DFT results

| compound | symmetry | method | result |
|---|---|---|---|
| orthorhombic Al1 As1 S1 Zn1 | Pca2_1 | DFT (r2SCAN) | ρ 3.91 g/cc; formation energy with respect to competing phases 7 meV per atom; cohesive energy per atom 3.52 eV per atom |
| tetragonal Bi2 Mo2 Ta3 | I4/mmm | DFT (r2SCAN) | ρ 12.89 g/cc; formation energy with respect to competing phases 75 meV per atom; cohesive energy per atom 5.72 eV per atom; D(E_F) 0.43 per eV per atom |
| Dion–Jacobson layered perovskite CsBa2Ta3O10 | - | r2SCAN+rVV10 | ρ 7.50 g/cc; formation energy with respect to competing phases -1 meV per atom; cohesive energy per atom 6.90 eV per atom |
| tetragonal Hg1 K2 Te4 Ti1 | I-42m | r2SCAN+rVV10 | ρ 5.31 g/cc; formation energy with respect to competing phases 27 meV per atom; cohesive energy per atom 3.03 eV per atom |